Computed values

| Crystal | Space group | System | Method | Remark | Result |
|---|---|---|---|---|---|
| SrGa2ZrO6 | R32 | - | PBE | - | orientationally averaged effective hole mass (harmonic average) 2.198 m_0 |
| Tl4Ga4SSe7 | P3m1 | - | r2SCAN+D3(BJ) | - | orientationally averaged effective hole mass (harmonic average) 0.311 m_0 |
| Li2BiNbO6 | R3 | - | PBE+U | doubtful | orientationally averaged effective hole mass (harmonic average) 2.544 m_0 |
| MgGeO3 | I4/mcm | P = 7.5 GPa | LDA | doubtful | orientationally averaged effective hole mass (harmonic average) 2.075 m_0 |
| In2YAlN4 | Pm | - | r²SCAN | - | orientationally averaged effective hole mass (harmonic average) 1.495 m_0 |
| CsBiF4 | R-3m | - | rev-vdW-DF2 | - | orientationally averaged effective hole mass (harmonic average) 2.033 m_0 |
| Mg3CdZn4O8 | Pm | -2% [001] uniaxial strain | PBEsol | - | orientationally averaged effective hole mass (harmonic average) 0.641 m_0; ΔE vs. the undeformed cell 2.318 meV/atom; uniaxial stress σ (positive in tension) -2.861 GPa |
| Zn6S5Se | P3m1 | - | PBEsol+D3 | - | orientationally averaged effective hole mass (harmonic average) 0.416 m_0 |
| Zn4SiGe3N8 | P1 | +2.4% uniaxial strain along [010], other dimensions held | r²SCAN | - | orientationally averaged effective hole mass (harmonic average) 1.270 m_0; ΔE vs. the undeformed cell 5.204 meV/atom; uniaxial stress σ (positive in tension) 5.902 GPa |
| RbSrLaTeO6 | F-43m | P = 4.5 GPa | PBE | doubtful | orientationally averaged effective hole mass (harmonic average) 1.918 m_0 |
| Ba5P4 | Pnma | - | PBE | - | orientationally averaged effective hole mass (harmonic average) 0.619 m_0 |
| Hf5SiN8 | I-4 | - | PBE | - | orientationally averaged effective hole mass (harmonic average) 1.250 m_0 |
| Na2S | P63/mmc | P = 8 GPa | WC | - | orientationally averaged effective hole mass (harmonic average) 0.541 m_0 |
| Lu4Ti3O12 | R-3 | (0001)-plane biaxial strain: -2% | PBEsol | doubtful | orientationally averaged effective hole mass (harmonic average) 1.690 m_0 |
| Ga2Al3P3As2 | Cm | (100)-plane biaxial strain: -1.5% | PBE | - | orientationally averaged effective hole mass (harmonic average) 0.246 m_0; ΔE vs. the undeformed cell 4.993 meV/atom; avg. in-plane stress (+ = tension) -2.420 GPa |
| ordered Ge0.25Si0.75O2 | P3 | (0001)-plane biaxial strain: -0.5% | r²SCAN | - | orientationally averaged effective hole mass (harmonic average) 1.909 m_0; ΔE vs. the undeformed cell 0.336 meV/atom; avg. in-plane stress (+ = tension) -0.330 GPa |
| anti-Ruddlesden-Popper Sr4Sb2O | - | - | PBE | - | orientationally averaged effective hole mass (harmonic average) 0.268 m_0; Hill-averaged shear modulus G_H 27.65 GPa; Hill Young's modulus E_H 67.81 GPa; C11 85.87 GPa; C12 19.73 GPa |
| MnTiO3-II | - | (0001)-plane biaxial strain: +3% | r²SCAN | doubtful | orientationally averaged effective hole mass (harmonic average) 4.945 m_0 |
| InSbCl3I3 | P3 | - | PBE+D3(BJ) | doubtful | orientationally averaged effective hole mass (harmonic average) 3.989 m_0 |
| MgSnO2 | P4mm | P = 6 GPa | PBE+D3(BJ) | - | orientationally averaged effective hole mass (harmonic average) 0.799 m_0 |
| InGa2Al3Sb6 | P31m | -2.4% [0001] uniaxial strain | PBE | doubtful: the gap is so narrow that the bands may be inverted | orientationally averaged effective hole mass (harmonic average) 0.184 m_0 |
| AlB3N3P | Cm | - | PBE+D3(BJ) | doubtful | orientationally averaged effective hole mass (harmonic average) 0.453 m_0 |
| ordered W0.75Mo0.25Se2 | Pmm2 | (010)-plane biaxial strain: +1.5% | GFN1-xTB (tight binding) | - | orientationally averaged effective hole mass (harmonic average) 0.673 m_0; ΔE vs. the undeformed cell 5.031 meV/atom; avg. in-plane stress (+ = tension) 2.722 GPa |
| Ba2Sc4ZrTiO12 | Pm | - | PBEsol | doubtful | orientationally averaged effective hole mass (harmonic average) 1.741 m_0 |